Calculated properties

crystal; method; remark; mean In–O bond length [Å]; mean Sn–O bond length [Å]
amorphous ternary In-Sn-O oxide, In:Sn = 9:1 by atom count; r²SCAN; a learned potential made the glass; 2.195; 2.083